compound	space group	system	functional	remark	result
bare Ru(0001)	-	ordered monolayer of the phosphonic acid C6H2F5O3P (R-PO(OH)2 → RPO3H* + ½ H2, R = pentafluorophenyl)	rev-vdW-DF2	not checked against measurements; a small difference, which magnifies errors	differential reaction energy per molecule from 2.65 to 3.17 molecules/nm² (negative = favorable) -3.4 eV; differential reaction energy per molecule from 3.17 to 3.97 molecules/nm² (negative = favorable) -2.8 eV
Ta	No. 136	interstitial H (Hᵢ) diffusion	PBEsol on rescaled r2SCAN geometries	the same calculation in r2SCAN missed its lab check on activation energies	classical energy barrier to three-dimensional migration (no ZPE) 0.55 eV; energy barrier to diffusion in 3D with zero-point vibrational energy from r2SCAN 0.55 eV
HfO₂ (hafnium oxide)	No. 29	C atom occupying an O lattice site next to a Zr atom occupying a Hf lattice site, charge +1, spin 1/2, on the O site with 4 Hf at a mean 2.18 Å, about C1 symmetry, nucleus: C with 1 O at 1.43 Å, 3 Hf at 2.22 to 2.52 Å and 1 Zr at 2.25 Å, part of the defect and with the most spin	DD-PBE0 on HSE06 geometries	the electron may be partly the host's own	¹³C isotropic hyperfine parameter a_iso 52.4 MHz; ¹³C anisotropic hyperfine parameter b (A∥ = a + 2b) 62.5 MHz; Voronoi atomic spin population ρ 0.640 electrons
Ni at the Al Σ3 (112)[11̄0] symmetric tilt GB (fcc)	-	solute on the Al site 1.1 Å away from the interface plane, boundary area of 0.78 nm² per solute atom	DFT (r2SCAN)	this method missed its lab check; may depend on the cell's size	E_seg vs. substitutional solute in bulk Al (E_seg < 0: segregation favored) -0.19 eV
amorphous In-Ga oxide (In:Ga = 2:1)	-	O atom (neighbours In at 2.09 Å (which has 5 O), In at 2.10 Å (5 O), In at 2.23 Å (6 O); 2.7 Å from the defect) at an O vacancy holding one H (charge +1; as H on metal; the missing O was bonded to 2 In and 1 Ga; nearest metals Ga at 2.0 Å, In at 2.1 Å, In at 2.2 Å, In at 3.4 Å and In at 3.6 Å)	HSE06 on r2SCAN geometries	such values missed their lab check; a learned potential made the glass; includes a lasting rearrangement of the glass	C_Q (e²qQ/h) of ¹⁷O 5.57 MHz; electric field gradient asymmetry parameter 0.75
non-crystalline In–Ga–Zn oxide with [In]:[Ga]:[Zn] = 5:1:6	-	O atom (neighbours Zn at 1.93 Å (which has 4 O), Zn at 2.10 Å (4 O), In at 2.13 Å (5 O), In at 2.42 Å (4 O); 3.05 Å from the defect) at an O vacancy with one H 2.5 Å away (charge -1; as H on metal; the missing O was bonded to 2 In and 2 Zn; the metals nearest to the vacant site are In at 1.6 Å, In at 1.9 Å, In at 2.5 Å, Zn at 2.5 Å and Zn at 2.8 Å)	HSE06 on r2SCAN geometries	such values missed their lab check; a learned potential made the glass; it may ionize in a larger cell; metals trap two of the electrons, and in HSE06 such forms are almost never as stable as charge +1; includes a lasting rearrangement of the glass	C_Q (e²qQ/h) of ¹⁷O -2.61 MHz; electric field gradient asymmetry parameter 0.69
Si₄O₅N₂ on a Si(001) substrate	-	Si dangling bond (backed by three Si, a model of the Pb1 centre) near the interface, 1.0 Å into the Si from interface 2, total charge +1, reaction: Si-H → H in one of that atom's back bonds	r2SCAN + harmonic transition-state theory	one path at one site in one model; the bonds that change differ from those named; only H's modes are counted, with one too many at the saddle; no tunnelling; the same calculation in HSE06 missed its lab check	reverse-rate isotope ratio, H over D, at T = 125 °C 1.3; reverse-rate isotope ratio, H over D, at T = 400 °C 1.1
monoclinic Ga₂O₃	-	C atom occupying an O lattice site next to the O vacancy, charge -1, spin 1/2, on the O site with 3 Ga at a mean 1.91 Å and the O site with 4 Ga at a mean 2.01 Å, about Cs symmetry, nucleus: O with 3 Ga at 1.89 to 1.93 Å, 7.4 Å from the atom with the most spin	DD-PBE0 on HSE06 geometries	this charge is never the stable one	¹⁷O hyperfine coupling (Axx + Ayy + Azz)/3 -3.49 MHz; anisotropic ¹⁷O hyperfine coupling constant b (A∥ = a + 2b) -0.61 MHz; eQV_zz/h at the ¹⁷O nucleus 5.47 MHz; Voronoi atomic spin population ρ 0.004 electrons
TiSi2	Cmcm	dissolved Y, rich limits set by the pure elements or spontaneous vacancies, ignoring other compounds	RPBE on r2SCAN geometries	the same calculation in r2SCAN missed its lab check; this route is in doubt	Q (V_Ti mechanism, equilibrium, Ti-rich, from the most stable site) 7.55 eV; Si-rich equilibrium activation enthalpy of diffusion via V_Ti, with its most stable site as the zero of energy 6.17 eV
alpha-Al₂O₃	No. 167	Ge atom occupying an Al lattice site next to the O self-interstitial, charge 0, spin 1/2, about C1 symmetry, nucleus: O with 1 O at 1.85 Å and 3 Al at 1.85 to 2.01 Å, part of the defect and with the most spin	PBEsol on HSE06 geometries	this charge is never the stable one	¹⁷O hyperfine coupling (Axx + Ayy + Azz)/3 -43.9 MHz; anisotropic ¹⁷O hyperfine coupling constant b (A∥ = a + 2b) -83.1 MHz; eQV_zz/h at the ¹⁷O nucleus -5.72 MHz; Voronoi atomic spin population ρ 0.477 electrons
non-crystalline In–Ga–Zn oxide with [In]:[Ga]:[Zn] = 1:3:6	-	O atom (bonded to 1 Ga and 2 Zn; 2.89 Å from the defect) at interstitial H (charge -1; as H on metal; nearest metals Zn at 1.6 Å, Zn at 1.7 Å, Zn at 2.9 Å, Zn at 3.1 Å and Zn at 3.2 Å)	DFT (r2SCAN)	such values missed their lab check; a learned potential made the glass; usually not the lowest form at this charge; includes a lasting rearrangement of the glass	C_Q (e²qQ/h) of ¹⁷O 4.48 MHz; electric field gradient asymmetry parameter 0.58
RhAl	Pm-3m	W migration by the vacancy mechanism, on Al's site, paired with a vacancy of Al	DFT (r2SCAN)	-	QTAIM (Bader) net atomic charge of W at the saddle point 1.00 e; local magnetic moment on W in the transition state 0.75 Bohr magnetons; relaxation volume at the saddle point 6.5 Å^3; d_min(W-Rh) at the TS 2.31 Å
CO2 adsorbed on Si(100)-(2×1), with one NH2 and one H on each dimer, and every NH2 on the same side of the row	-	coverage 0.85 per nm², reacted: 1 of its O on 1 Si, its C on 1 Si, inserted into a surface bond, and in the surface 1 Si-Si bond opened	ωB97M-V//r2SCAN+rVV10	not checked against measurements; other products may be lower	reactive adsorption energy E_ads vs. gas-phase adsorbate (more negative = stronger binding) -0.87 eV
step N₂O* → NO* + N* on hfac-precovered Ir(111) (1.9 hfac/nm²)	-	1.61 nm² cell, hfac: hexafluoroacetylacetonate	harmonic transition-state theory on RPBE//rev-vdW-DF2	the barrier may be far too high, as the top wasn't joined to the reactant; no saddle, as the path falls straight to the products; the reactant is unbound in this method, so this means little	log10(kf/s⁻¹) at 200 °C 13.0; log10(kf/s⁻¹) at 300 °C 13.1; log10(kf/s⁻¹) at 400 °C 13.1
wurtzite AlN	No. 186	W atom occupying an Al lattice site, charge +1, spin 1, about C3v symmetry, nucleus: W with 5 N at 1.97 to 2.72 Å, part of the defect and with the most spin	hybrid DFT (HSE06)	transition-metal guests' couplings missed their lab check; much of the isotropic part may be the PAW potential's error; the PAW potential made test molecules' isotropic parts too large; the orbital term is left out, and may be large; the isotropic part lacks core polarization; in a test radical the isotropic part was over 25% off the all-electron value	¹⁸³W A-tensor principal component with the smallest absolute value -110 MHz; ¹⁸³W hyperfine tensor principal value of intermediate magnitude -142 MHz; largest-magnitude ¹⁸³W HFC principal component -142 MHz
O vacancy with added H near the amorphous HfO₂/amorphous SiO₂ interface	-	1.5 Å deep in a-SiO₂, measured from interface 1	hybrid DFT (HSE06)	one site in one model; the defect moves or rebonds away from this site	net spin moment, q = -1 0.00 Bohr magnetons; nearest-neighbor distance of the H atom, to Si, charge state -1 1.473 Å; atomic charge of H in the intrinsic atomic orbital basis, charge state -1 -0.13 e
TiAl₃ intermetallic	No. 139	tI8 D0₂₂, stretched along [100] under uniaxial stress	DFT (PBEsol)	-	true tensile stress at 1% strain 1.58 GPa; true tensile stress at 2.5% strain 3.94 GPa; true tensile stress at 5% strain 7.77 GPa; true tensile stress at 7.5% strain 11.4 GPa; true tensile stress at 10% strain 14.7 GPa; true tensile stress at 12.5% strain 16.8 GPa
HF₂⁻-mediated Ge–O bond scission in the GeO model cluster Ge(OH)-OGeOH in water	-	3 extra explicit H2O, [etchant] = 1 M, associative pathway	r2SCAN-D4/SMD//B3LYP-D4	this method missed its lab check	Gibbs free energy barrier at 25 °C (largest rise from the reactants or any preceding minimum, including off-path minima) 59.5 kJ/mol; log10(k_Eyring/s⁻¹) per bond at 25 °C with 1 mol/L etchant 2.4
Si-Si bond breaking in Si(OH)F-Si by H2O with NH₃ assistance, edge site, ten-atom Si cage with H termination, (100)-face cluster model, aqueous	-	3 extra explicit H2O, [etchant] = 1 M, associative pathway	ωB97M-V/SMD//B3LYP-D4	this method missed its lab check	electronic energy ΔE of the prereaction complex referenced to the free reactants -65.0 kJ/mol; TS1 electronic energy relative to infinitely separated reactants (Si-O bond forming, H transferring) -20.7 kJ/mol; electronic energy ΔE of the first intermediate (an adduct) with the separated reactants as zero -71.4 kJ/mol; E_elec of the Si–Si cleavage transition state TS2 relative to the sum of the isolated reactant energies -44.6 kJ/mol; electronic energy of the post-cleavage intermediate Int2 (new ligand on the central atom) relative to the separated-reactant asymptote -75.0 kJ/mol; ΔEel of the H-transfer transition state TS3 vs. separated reactants -49.4 kJ/mol
(101) face of alpha-cristobalite SiO₂ carrying 4.9 hydroxyls per square nanometre as single silanols	-	O atom (in Cl3HMoO2; bonded to H, O and Mo; donating an H bond to O) of the adsorbed product of the step O-MoCl4* + H2O2 → O-MoCl3(OOH)* + HCl (earlier: MoCl5 binds at O-H and loses Cl as HCl), adsorbed at an areal density of 0.61/nm²	r2SCAN ΔSCF on r2SCAN+rVV10 geometries	not checked against measurements; the product may have lower forms	O 1s initial-state CLS relative to the O bonded to H and O in the free H₂O₂ molecule 1.95 eV
reaction AlH3(N(CH3)3)* → AlH3* + N(CH3)3* on Al/Sc-terminated Al3Sc(111) precovered with 3.0 (Cp) per nm²	-	slab cell with a surface area of 2.03 nm²	harmonic transition-state theory on rev-vdW-DF2	this method missed its lab check on clean surfaces' barriers; may include a further rebuilding of the surface; no saddle was found on the path; may be too fast, as any rise to the separated fragments isn't counted	log10 of the reactive sticking probability at 300 °C, assuming no blocking by the layer 0.0
aqueous reaction Ti(OH)₃-OSi(OH)₃ + HF (Ti–O cleavage, Ti silicate cluster model)	-	3 additional explicit waters, etchant concentration 1 mol/L, via initial coordination of the entering group to the metal	r2SCAN-D4/SMD//B3LYP-D4	this method missed its lab check; includes the metal's uptake of water; the metal may hold too few waters; forms with a further bridge, which can be much lower, were left out	reactant-complex free energy at 25 °C, referenced to the free reactants -12.8 kJ/mol; G(TS1) − G(separated reactants) for Ti–F formation at 25 °C -2.5 kJ/mol; G(first intermediate) − G(separated reactants) at 25 °C (intermediate with the bond intact and a new non-water group on the metal) -42.4 kJ/mol; Gibbs free energy change at 25 °C from the separated reactants to the second intermediate, with the bond intact and a new non-water ligand on the metal center -8.7 kJ/mol; free energy of the third transition state (Ti-O bond breaking) with respect to the isolated reactants at 25 °C 1.5 kJ/mol
additional C atom in a-Ti₄₇N₃₃O₂₀	-	ensemble average over cells, no zero-point contribution	DFT (r2SCAN)	not checked against measurements; a site's energy may be too low, if the glass itself settled; a most stable site has a host atom moved to another place, and a lower one may have been missed; a learned potential made the glass	ΔE_sol per atom at the most stable site, referenced to diamond -1.21 eV
low-density a-InGaZnO₄ (5.53 g/cm³) with interstitial H	-	realization no. 6 of the 168-atom cell	DD-PBE0 + transition-state theory with r2SCAN prefactors	a learned potential made the glass; the activation energy is too high, to judge by measurements	log D (base 10, D in cm²/s) for the +1 charge state at 100 °C -19.3; log D (base 10, D in cm²/s) for the +1 charge state at 200 °C -15.9; log D (base 10, D in cm²/s) for the +1 charge state at 400 °C -12.0